DFT results

Compound & Case & Functional & Remark & Cobalt-oxygen distance in the activated complex (bond being broken) [angstrom] & Rigid-slab imaginary frequency at the first-order saddle point, given as a positive number [1/cm] & net adsorbate charge at the transition state from Bader analysis [e] & ΔE_ZPE‡ for the forward reaction [eV] \\
\hline
reaction Co(acac)* → Co* + acac* on Al/Co-terminated CoAl(110) & acac: acetylacetonate & rev-vdW-DF2 & DFT didn't follow the whole path & 2.41 & 65 & -1.44 & -0.01 \\
elementary step Co(CO)3* + * → Co(CO)2* + CO* on Co(0001) & - & rev-vdW-DF2 & the program warned about an electronic state & 2.38 & 90 & -1.31 & -0.02 \\
the reaction Co(acac)3* → Co(acac)2* + acac* on Si-terminated CoSi2(111) & acac: acetylacetonate & rev-vdW-DF2 & DFT didn't follow the whole path & 1.91 & 39 & -0.11 & 0.01 \\